B3LYP-D4/C-PCM with no outer waters gives [NiCl2(OH)(H2O)3]⁻ in aqueous solution (octahedral coordination, spin triplet) a largest harmonic vibrational wave number ν̃ of 3810 cm^-1. r²SCAN-D4//ωB97X-D3(BJ) predicts that the gas-phase dissociative ionization e⁻ + SnCl4(PMe3) → SnCl4⁺ + PMe3 + 2 e⁻ (remark: not checked against measurements) has a thermochemical reaction threshold ΔE(0 K) of 11.99 eV. r²SCAN+rVV10 gives a free-standing (110) film of 6 cation layers cut from tetragonal (P42/nmc) Hf0.5Zr0.5O2 (indexed on a 3.6 × 3.6 × 5.2 Å cell, Hf and Zr in alternate planes, with 1 × (O replaced by 2 F) on each face per 26 Å² cell) (remark: not checked against measurements; it may have no barrier to the lower form; only metastable; the k-mesh can miss a band edge) an ionization potential (IP) at the face with the higher vacuum level of 8.27 eV, a surface ionization potential on the side where the vacuum level lies lower of 8.20 eV, an electron affinity of the surface with the higher vacuum level of 3.94 eV, an electron affinity of the surface with the lower vacuum level of 3.88 eV and a calculated energy gap (counting any surface states) of 4.32 eV. ωB97M-V//r²SCAN+rVV10 gives the reaction O-H* + Hf(NMe2)4 → O-Hf(NMe2)3* + HNMe2 (Hf(NMe2)4 = tetrakis(dimethylamido)hafnium) at a full inhibitor layer of methanesulfonic acid (bound by MeSO3H + OH* → CH3SO3* + H2O; 3.4 per nm²) on amorphous SiO2 with 4.1×10¹⁴ OH/cm² (1.45 nm² supercell) (remark: not checked against measurements; one patch of a glass that a learned potential made; the slab has a lower form) a reaction energy between isolated reactants and isolated products of -0.72 eV. r²SCAN+rVV10 predicts that the etch step (*Si)2(*SiF)Si• + PF5(g) → (*Si)2(*SiF)SiF + PF4(g) (the dangling bond taking F from PF5) on (2×1) Si(100) with F on every dimer atom, one each (1.18 nm² surface cell) (remark: not checked against measurements) has a ΔE (separated reactants → separated products) of -0.12 eV. LAK ΔSCF on r²SCAN geometries predicts that an In atom (with a share of the trapped electrons; neighbours O at 2.16, 2.16, 2.24 and 2.48 Å; nearest metal In at 2.73 Å; 2.77 Å from the defect) at interstitial H (charge -1; as a hydroxyl; nearest metals In at 2.7 Å, In at 2.8 Å, In at 2.9 Å, Ga at 2.9 Å and Ga at 2.9 Å) in amorphous In-Ga-Zn oxide (In:Ga:Zn = 2:1:1) (remark: not checked against measurements; a learned potential made the glass; metals trap two of the electrons, and in HSE06 such forms are almost never as stable as charge +1; includes a lasting rearrangement of the glass; without the cell's charged background, about 0.2 eV higher per unit of positive charge) has a ΔBE(In 3d) relative to the In mean in the defect-free film of -0.02 eV. r²SCAN+rVV10 gives a surface O atom (bonded to 2 Al; 1.2 Å below the surface's top heavy atom; one of 4 alike) of bare amorphous Al2O3 (remark: one small patch, and a learned potential made the glass) a min. O-Al bond distance of 1.69 Å and a longest O-Al bond distance of 1.70 Å. optB88-vdW//r²SCAN+rVV10 gives tricarbonyl(2,3-dimethylbutadiene)ruthenium adsorbed on a full inhibitor layer of ethanol (bound by EtOH → C2H5O* + ½ H2; 4.7 per nm²) on bare Cu(111) (1.48 nm² cell) (remark: not checked against measurements) a non-dissociative adsorption energy (negative if bound) of -0.63 eV. LAK + Landauer transport gives the Σ5 (310)[001] symmetrical tilt grain boundary of CsCl-type NiAl with interstitial hydrogen (solute coverage of 1.29 nm⁻²) (remark: the same calculation in r2SCAN missed its lab check on pure metals' clean boundaries) a solute contribution to the specific grain boundary resistance of 0.025 fΩ m², an AR of 0.619 fΩ m², an electron reflection coefficient R (mean) of 38.2 % and a Landauer conductance divided by cross-sectional area of 0.6167 ×10¹⁵ S/m². ωB97M-V/SMD//B3LYP-D4 gives water-induced Nb–N bond breaking at an oxidized niobium nitride surface under aqueous conditions (cluster model: NbO(OH)2-NHNbO(OH)2) (extra explicit H2O: 3, medium: pure water, reaction: hydrolysis) (remark: this method missed its lab check; includes the metal's uptake of water; the metal may hold too few waters; forms with a further bridge, which can be much lower, were left out) an E_elec(RC) rel. to isolated reactants of -123.3 kJ/mol, a classical barrier height for Nb–N bond rupture relative to separated reactants of -95.1 kJ/mol and an electronic energy of the post-reaction complex with respect to the separated reactants of -178.0 kJ/mol. DFT-HSE06 gives Vac_O-N_O in sinoite (disilicon dinitride oxide) (charge +2, spin 1/2, about Cs symmetry, nucleus: O with 2 Si at 1.61 to 1.63 Å, 5.18 Å from the atom with the most spin, mean of 2 alike) a ¹⁷O A-tensor eigenvalue of smallest magnitude of -1.87 MHz, a ¹⁷O HFC principal value A_ii (second largest in magnitude) of -1.92 MHz, a ¹⁷O principal hyperfine coupling constant (largest in magnitude) of -3.14 MHz and an A_iso^core(¹⁷O) of 0.24 MHz. DFT-HSE06 predicts that O_i-Ti_Ga in monoclinic gallium oxide (ground-state structure at each charge state q) (remark: not checked against measurements) has an ε(+1/-1) − E_VBM at ΔV/V = -1.5% (hydrostatic) of 2.474 eV, an ε(+1/-1) − E_VBM at ΔV/V = +1.5% (hydrostatic) of 2.402 eV, a (+1/-1) charge transition level above the VBM at -1% strain under uniaxial stress along [100] of 2.447 eV and a (+1/-1) charge transition level above the VBM at +1% strain under uniaxial stress along [100] of 2.428 eV. scalar-relativistic CCSD(T) predicts that an isolated neutral O–Ne atom pair (lowest electronic state found, unrestricted calculation) (remark: unlike r2SCAN's) has a net number of unpaired electrons at 0.2 Å of 0.00 and a net number of unpaired electrons at 0.45 Å of 2. DFT-r2SCAN gives Nb5Ga4 in #193 (r2SCAN-optimized geometry) a ballistic conductance per unit area across the (0001) plane of 0.306 ×10¹⁵ S/m², a ballistic conductance per unit area across the (10-10) plane of 0.270 ×10¹⁵ S/m², a ballistic conductance per unit area across the (11-20) plane of 0.270 ×10¹⁵ S/m² and a ballistic conductance per unit area across the (10-11) plane of 0.303 ×10¹⁵ S/m². optB88-vdW//rev-vdW-DF2 predicts that MoO2Cl2 adsorbed on Mo(321) precovered with 7.2 CH3 per nm² (1.11 nm² cell) (remark: the same calculation in rev-vdW-DF2 missed its lab check on clean surfaces; the layer rearranges into a higher form than its reference, and a lower one may exist; the search may have missed a lower arrangement of the layer) has an adsorption energy ΔE_ads (exothermic negative) of -3.72 eV. r²SCAN with HSE06 band edges predicts that the W_Al defect in GaAl7N8 in #8 (ordered compound, not a random alloy, Wyckoff site 4b, 4 × N at d_avg = 1.89 Å) has a maximum stable charge state of 3 e. DFT-r2SCAN predicts that C at the Σ3 symmetric tilt boundary with (111) boundary plane and [1-10] tilt axis in fcc Ir (preferred interstitial site, areal solute density 1/0.77 nm⁻²) (remark: this method missed its lab check) has a segregation energy relative to an interstitial site in bulk Ir (negative = favorable segregation) of 0.02 eV. transition-state theory on RPBE gives a single Cu adatom on fcc Co(111) (remark: the same calculation in r2SCAN+rVV10 missed its lab check on barriers; only a scale, as the barrier is under 3 kT) a single-path hopping rate in the most favorable direction at 25 °C of 1.4e+11 s⁻¹, a single-path hopping rate in the most favorable direction at 100 °C of 2.4e+11 s⁻¹, a single-path hopping rate in the most favorable direction at 250 °C of 4.1e+11 s⁻¹ and a single-path hopping rate in the most favorable direction at 400 °C of 5.6e+11 s⁻¹. optB88-vdW//rev-vdW-DF2 gives CoAl(110), Al/Co-terminated: C2H4* → 2 CH2* (remark: the same calculation in rev-vdW-DF2 missed its lab check; the program warned about an electronic state) a transition-state energy relative to the adsorbed reactant of 1.26 eV and an energy of the activated complex relative to the reactant in the gas phase of 0.02 eV. HSE06 on r²SCAN+rVV10 geometries gives zinc- and silicon-codoped wurtzite AlN, with 16.7% and 16.7% of cation sites occupied, respectively ((0001) growth plane, -1% biaxial strain, disorder represented by a single quasi-random Al32Zn8Si8N48 supercell) (remark: this method missed its lab check) a calculated energy gap (counting any defect levels) of 4.00 eV. ωB97X-D3(BJ) predicts that gaseous SiBr(NMe2) (name: bromo(dimethylamido)silicon) has a Hirshfeld charge on Si of 0.21 e, a Hirshfeld charge on Br of -0.16 e and a net Hirshfeld charge on the dimethylamide ligand of -0.05 e. RPBE predicts that interstitial C at the MoSi2(110)/TaN(0001) coincidence interface (tetragonal MoSi2, Ta-terminated WC-type TaN) (solute coverage 1 atom per 0.71 nm², 4:9 coincidence cell, 0.1° rotation, TaN strained 2.8% and 2.5%) (remark: the same calculation in r2SCAN missed its lab check; an idealized interface, with no sites tried inside the TaN; a lower, rearranged form isn't counted; the conductor would break within itself first) has a free-surface minus interface segregation energy per solute atom (Rice-Wang, negative = embrittling), with the solute on the TaN fracture surface of -1.03 eV. rev-vdW-DF2//r²SCAN+rVV10 predicts that the reaction Hf* + 4 F* + 4 HCl(g) → Hf vacancy + HfCl4(g) + 4 HF(g) at a top Hf atom (originally bonded to 6 F) on HfF4(100) (1.52 nm² cell) (remark: r2SCAN+rVV10 missed its lab check on which materials etch) has an energy change of the overall reaction per etched atom of 3.53 eV. LAK + Boltzmann transport with a constant mean free path predicts that WTe2 (tungsten ditelluride) in #31 (relaxed using the r2SCAN functional, a the shortest axis and c the longest) (remark: not checked against measurements; without dispersion, so weakly bound layers or chains may lie too far apart; its Fermi surface is small, so slight doping could change this greatly) has a Δρ_⊥/ρ_0 (orbital, averaged over three axes, Bλ = 100 T·nm) of 4.0 %, a Δρ_⊥/ρ_0 (orbital, averaged over three axes, Bλ = 1000 T·nm) of 170 %, an orbital contribution to the longitudinal magnetoresistance at Bλ = 100 T nm, averaged over x, y and z of 1.3 % and an orbital contribution to the longitudinal magnetoresistance at Bλ = 1000 T nm, averaged over x, y and z of 13 %.